DFT results

## chlorine-on-oxygen substitutional defect in InGaZnO4 (amorphous, low density, 5.24 g/cm³), parent site O, CN = 3: Ga (1.82 Å), Zn (1.90 Å), In (2.11 Å)
HSE results
remark: a learned potential made the glass; not checked against measurements; one site in one model
reaction energy of filling the O vacancy (negative if favourable) (from ½Cl2, charge 0 when empty and +1 when filled, Fermi level at the conduction band minimum): -1.74 eV
reaction energy of filling the O vacancy (negative if favourable) (from ½Cl2, charge +2 when empty and +1 when filled, Fermi level at the conduction band minimum): -2.70 eV